Simulation summary

According to r²SCAN, orthorhombic KSi2N3 (space group Cmc21, #36) has a total magnetic moment per atom of 0.0 μ_B/atom. According to r²SCAN, monoclinic Nb6O13 (space group C2/m, #12) has a total magnetic moment per atom of 0.0 μ_B/atom. According to r2SCAN+D4, tetragonal LiOH (space group P4/nmm, #129) has a total magnetic moment per atom of 0.0 μ_B/atom. According to r2SCAN+U+rVV10, orthorhombic Be2MnI6 (space group Ibam, #72) has a total magnetic moment per atom of 0.0 μ_B/atom. At the r²SCAN level, rhombohedral Cu3ScSe3 (space group R-3, #148) shows a total magnetic moment per atom of 0.0 μ_B/atom. At the PBE+U level, orthorhombic CrMoO4 (space group Cmmm, #65) shows a total magnetic moment per atom of 0.7 μ_B/atom. According to r2SCAN+rVV10, rhombohedral Cs3Zn4Sb5O18 (space group R32, #155) has a total magnetic moment per atom of 0.0 μ_B/atom. At the r2SCAN+rVV10 level, hexagonal Cs2NiI6 (space group P63mc, #186) shows a total magnetic moment per atom of 0.0 μ_B/atom. According to HSE, rhombohedral TlSeO4 (space group R32, #155) has a total magnetic moment per atom of 0.0 μ_B/atom. According to r2SCAN+U, tetragonal NiMnTeO6 (space group P-421m, #113) has a total magnetic moment per atom of 0.6 μ_B/atom. According to r2SCAN+rVV10, HP-KB3O5 (space group C2/c, #15) has a total magnetic moment per atom of 0.0 μ_B/atom. According to r²SCAN, trigonal K2FeO3F (space group P-3m1, #164) (remark: the magnetic order is undecided) has a total magnetic moment per atom of 0.0 μ_B/atom. According to r2SCANh, orthorhombic BaZn(SeO3)2 (space group P212121, #19) has a total magnetic moment per atom of 0.0 μ_B/atom. At the r²SCAN level, rhombohedral Ta2Ni9Zn (space group R-3m, #166) shows a total magnetic moment per atom of 0.0 μ_B/atom. At the r²SCAN level, CaRhGe (space group P4/nmm) shows a total magnetic moment per atom of 0.0 μ_B/atom. At the r2SCAN+rVV10 level, orthorhombic ClOF3 (space group P212121, #19) shows a total magnetic moment per atom of 0.0 μ_B/atom. At the r2SCAN+rVV10 level, hexagonal K2NaSb (space group P63/mmc, #194) shows a total magnetic moment per atom of 0.0 μ_B/atom. At the GGA-PBE level, orthorhombic TaCoIr4 (space group Amm2, #38) shows a total magnetic moment per atom of 0.2 μ_B/atom. At the GGA-PBE level, hexagonal Lu3CoAl3Si2 (space group P-62m, #189) shows a total magnetic moment per atom of 0.0 μ_B/atom. According to r2SCAN+rVV10, orthorhombic NaAl2F7 (space group Pmmn, #59) has a total magnetic moment per atom of 0.0 μ_B/atom. At the r2SCAN+U level, rhombohedral Rb3Ni3PtO8 (space group R-3c, #167) (remark: the magnetic order is undecided) shows a total magnetic moment per atom of 0.2 μ_B/atom. According to r²SCAN, tetragonal CaCu2P2 (space group I4/mmm, #139) has a total magnetic moment per atom of 0.0 μ_B/atom. According to r²SCAN, MgMoO4 (space group Cmcm) has a total magnetic moment per atom of 0.0 μ_B/atom. At the r²SCAN level, orthorhombic Ca2Rh5B4 (space group Fmmm, #69) shows a total magnetic moment per atom of 0.0 μ_B/atom. According to r2SCAN+U, CeYSc2O6 (space group Pmc21) (remark: the magnetic order is undecided) has a total magnetic moment per atom of 0.1 μ_B/atom. According to GGA-PBE, tetragonal KLi2BN2 (space group I4/mmm, #139) has a total magnetic moment per atom of 0.0 μ_B/atom. According to r²SCAN, cubic CuCo3Os4O12 (space group Im-3, #204) has a total magnetic moment per atom of 0.0 μ_B/atom. According to r2SCAN+rVV10, orthorhombic BiCuSe2 (space group Pnma, #62) has a total magnetic moment per atom of 0.0 μ_B/atom. According to r2SCAN+U+rVV10, monoclinic NiMn2Cl6 (space group P2/m, #10) (remark: the magnetic order is undecided) has a total magnetic moment per atom of 0.9 μ_B/atom. At the r2SCAN+U+rVV10 level, thortveitite-type Mn2As2O7 shows a total magnetic moment per atom of 0.0 μ_B/atom. According to rev-vdW-DF2, Au4I3Cl (space group Pmm2) has a total magnetic moment per atom of 0.0 μ_B/atom. According to r²SCAN, monoclinic Sr2MgWO6 (space group P21/c, #14) has a total magnetic moment per atom of 0.0 μ_B/atom.